Task: estimate the hybrid DFT (HSE06) result for an iron interstitial (Fe_i) in zincblende gallium arsenide (charge +1, spin 3/2, about C3v symmetry, nucleus: As with 4 Ga at 2.39 to 2.46 Å, 5.01 Å from the atom with the most spin).
Answer: ⁷⁵As NQCC 36.4 MHz, EFG asymmetry parameter η 0.00, site spin magnetisation (Voronoi-cell integration) 0.004 electrons, spin-up minus spin-down s occupation in the atom's PAW sphere 0.001 electrons and atomic p spin population ρp (PAW sphere) 0.003 electrons

Task: estimate the r²SCAN+rVV10 result for individual V atom on a free-standing 1H-MoSe2 membrane with a single-atom Mo vacancy (at the saddle point for penetration through the sheet).
Answer: distance of the atom from the monolayer mid-plane 2.00 Å, electrons lost by V according to Bader charge analysis 1.21 e, Hirshfeld atomic spin moment, V 2.36 Bohr magnetons, total spin moment M_tot 1 Bohr magnetons, shortest V–Se interatomic distance 2.33 Å and sheet distortion energy (E_dist) 0.89 eV